At the RPBE//r²SCAN+rVV10 level, the reaction Ga(THF)* + THF(g) → Ga(THF)2* at a top Ga atom (originally bonded to 3 F and 2 O) on fluorinated β-Ga2O3(010), with 11.6 F per nm² (1.37 nm² cell) (remark: not checked against measurements; a state may be metastable; the surface is metastable, as it has a lower form) shows a reaction energy of the ligand's uptake of 0.40 eV. At the LDA on rescaled PBEsol geometries level, the step along [1-10] on the (110) surface of Ir in Fm-3m (no reconstruction, monolayer-high, from the (5 5 -1) vicinal surface with 9.6 Å wide terraces) (remark: the same calculation in r2SCAN+rVV10 missed its lab check; not converged with the slab's thickness or the k-mesh; the unreconstructed terrace may be unstable against steps) shows a step formation energy per period of -108 meV and a step formation energy per length of -40.0 meV/Å. At the LAK with a full core hole on r²SCAN geometries level, an O atom (neighbours Ga at 1.82 Å (which has 4 O), Ga at 2.08 Å (4 O), In at 2.15 Å (6 O), In at 2.27 Å (6 O); 2.36 Å from the defect) at an O vacancy (charge 0; the missing O was bonded to 1 In and 2 Ga; nearest metals In at 1.5 Å, Ga at 1.8 Å, Ga at 2.5 Å, Ga at 3.0 Å and Ga at 3.6 Å) in amorphous indium gallium oxide with an atomic In:Ga ratio of 1:1 (remark: such values missed their lab check; a learned potential made the glass) shows a shift of the onset of the O K-edge absorption (relative to the same atom without the defect) of -0.62 eV and a shift of the centroid of the O K-edge absorption (relative to the same atom without the defect) of -0.33 eV. According to DD-PBE0 on HSE06 geometries, the Mg_Hf–Li_i complex in monoclinic HfO2 (charge 0, spin 1/2, about C1 symmetry, nucleus: O with 1 Li at 2.18 Å, 2 Hf at 2.18 to 2.25 Å and 1 Mg at 2.26 Å, with the most spin) (remark: this charge is never the stable one) has an isotropic ¹⁷O hyperfine coupling a of -40.9 MHz, an axial ¹⁷O hyperfine coupling b (A∥ = a + 2b) of -121 MHz, a quadrupole coupling eQVzz/h of ¹⁷O of -14.4 MHz and a net spin on the atom (in its Voronoi cell) of 0.812 electrons. At the PBEsol at r²SCAN's lattice level, Al on Y's site next to N on O's site in cubic Y2O3 in Ia-3 (charge +3, C1 symmetry) shows a mean distance from N to 2 O neighbours (for the defect's N) of 1.482 Å and a mean distance from Al to 3 O neighbours (for the defect's Al) of 1.787 Å. According to HSE06-D3(BJ), the band of the Si-O stretch of O bonded to Hf and Si (mixed with the Hf-O stretch of O bonded to Hf and Si; one mode per cell) at the reacting site before the step O-HfBr3* + H2S → O-HfBr2(SH)* + HBr (earlier: HfBr4 binds at O-H and loses Br as HBr) on hydroxylated (101) face of α-cristobalite SiO2 with 4.9 OH nm⁻² present as single silanols (computational cell 1.6 nm² in area) (remark: such values missed their lab check in r2SCAN+rVV10) has a harmonic wavenumber of 1034 cm-1. According to DFT-r2SCAN, Ta at the Σ17 (530)[001] symmetric tilt grain boundary in bcc Mo (substituting for Mo, 3.46 solute atoms per nm²) has a shortest Ta-Mo distance of 2.73 Å, a shortest Ta-Ta distance of 3.15 Å, a Bader charge of the Ta solute of 0.66 e and an expansion normal to the boundary, relative to the clean one of 0.05 Å. At the DFT-r2SCAN level, an In atom (bonded to 5 O and 1 H; to 6 O without the defect; 2.00 Å from the defect) at an O vacancy with one H 2.8 Å away (charge -1; as H on metal; the missing O was bonded to 2 In and 1 Zn; the metals nearest to the vacant site are In at 1.8 Å, Zn at 1.9 Å, In at 2.5 Å, Zn at 2.7 Å and In at 3.6 Å) in amorphous indium zinc oxide with an atomic In:Zn ratio of 5:1 (remark: such values missed their lab check, which had only other elements; a learned potential made the glass; it may ionize in a larger cell; metals trap two of the electrons, and in HSE06 such forms are almost never as stable as charge +1; the sign means little, as η is near 1) shows a quadrupole coupling C_Q of ¹¹⁵In of -96 MHz and a field-gradient asymmetry η of 0.97. At the DFT-r2SCAN level, an interstitial O2 molecule in a-GaZnO with Ga:Zn = 1:1 (adjacent to a void, where the 0 charge state is a spin-triplet O2 molecule with one O coordinated to Zn at 2.33 Å and the other to no cation) (remark: a learned potential made the glass; not checked against measurements, and a related check on crystals missed; one site in one model; includes a lasting rearrangement of the glass) shows an effective correlation energy U of 0.39 eV. At the DFT-r2SCAN level, the polar Pca2₁ phase of Hf0.5Zr0.5O2 with 6.25 cat.% Ag and compensating vacancies on 4.69% of O sites (zero stress, single Hf15Zr15Ag2O61 SQS, homogeneous polarization switching via the tetragonal phase) (remark: the same calculation in r2SCAN+rVV10 missed its lab check; the tetragonal structure is distorted; real films switch at far lower fields) shows an intrinsic coercive field from the path's steepest slope (forward) of 8.6 MV/cm and an intrinsic coercive field from the path's steepest slope (backward) of 18.8 MV/cm. According to one-shot HSE06 on r²SCAN+rVV10 orbitals and geometries, free-standing TiO2 in the rutile structure (P42/mnm, (001) slab, thickness = 10 cation layers) (cell: 2×2, cell area: 84 Å², HF uptake: 8 per face per cell) (remark: not checked against measurements; sensitive to the arrangement of H; one-shot gaps come out too wide in this compound; the k-mesh can miss a band edge) has an electron affinity (face with the higher vacuum level) of 4.44 eV, an electron affinity (face with the lower vacuum level) of 4.41 eV and a calculated band gap (counting any surface states) of 4.01 eV. According to PBEsol on HSE06 geometries, an O vacancy with added F (charge +1; 4.0 Å into the amorphous InGaZnO4 from the interface; nearest its centre are F at 0.0 Å, Ga at 1.8 Å and Zn at 2.4 Å) in a stack of amorphous SiO2 on amorphous InGaZnO4 (model 2) (remark: atoms' shifts narrowly missed their lab check; one small model of the interface; includes a wider rearrangement of the stack; atoms move off their sites) has an initial-state Ga 2p binding-energy shift caused by the defect (one atom 3.1 Å from the defect's centre) of 0.14 eV, an initial-state Zn 2p binding-energy shift caused by the defect (one atom 3.2 Å from the defect's centre) of -0.06 eV, an initial-state Ga 2p binding-energy shift caused by the defect (one atom 3.4 Å from the defect's centre) of 0.29 eV and an initial-state O 1s binding-energy shift caused by the defect (one atom 3.4 Å from the defect's centre) of 0.20 eV. According to DFT (LDA), a (110) BaTiO3/BaZrO3 perovskite SL (1/1 cation-layer stacking, stress-free) (remark: not checked against measurements) has an energy relative to 0.5 perovskite BaTiO3 + 0.5 perovskite BaZrO3 of 14.4 meV per formula unit. At the r²SCAN+rVV10//rev-vdW-DF2 level, the reaction N2H4* → 2 NH2* on Ru(0001) precovered with 1.9 (MeCp) per nm² (1.59 nm² cell) (remark: not checked against measurements) shows a reaction energy (each species adsorbed separately) of -2.04 eV. According to transition-state theory with Eckart tunneling on ωB97M-V//ωB97X-D3(BJ), the gas-phase protolysis ScCp3 + N2H4 → Sc(NH2NH)Cp2 + CpH (remark: this method missed its lab check on rates) has a log10 of the reaction probability per collision (100 °C, high-pressure limit) of -6.1, a log10 of the reaction probability per collision (200 °C, high-pressure limit) of -6.0, a log10 of the reaction probability per collision (300 °C, high-pressure limit) of -6.0 and a log10 of the reaction probability per collision (400 °C, high-pressure limit) of -5.9. At the ωB97X-D3(BJ) level, gaseous SnF(hmds)⁺ (doublet, cation of: (bis(trimethylsilyl)amido)fluorotin) shows a Hirshfeld charge on the Sn atom of 0.68 e, a Hirshfeld charge on the F atom of -0.28 e, a Hirshfeld charge on the bis(trimethylsilyl)amido ligand of 0.60 e, a Hirshfeld spin population on the Sn atom of 0.02, a Hirshfeld spin population on the F atom of 0.02 and a Hirshfeld spin population on the bis(trimethylsilyl)amido ligand of 0.96.